DFT results

[rev-vdW-DF2] solid Rh(C12H21Si)(C2H4)2 (C12H21Si has SMILES Cc1c(C)c([Si](C)(C)C)[c-](C)c1C), molecular crystal, space group P-1, 2 formula units per primitive cell: mean Rh–C bond distance = 2.193 angstrom, min. intermol. H-H dist. = 2.06 angstrom, shortest C···H contact between neighbouring molecules = 2.80 angstrom, min. intermol. C-C dist. = 3.47 angstrom, shortest Rh···C contact between neighbouring molecules = 4.31 angstrom
[rev-vdW-DF2] solid Rh(C8H8)(C5H5) (C8H8 has SMILES C1=CC=CC=CC=C1), molecular crystal, space group P21/c, 4 formula units per primitive cell, hypothetical packing copied from the Co analogue: mean Rh–C bond distance = 2.197 angstrom, shortest C···H contact between neighbouring molecules = 2.60 angstrom, min. intermol. H-H dist. = 2.17 angstrom, min. intermol. C-C dist. = 3.50 angstrom, shortest Rh···C contact between neighbouring molecules = 4.09 angstrom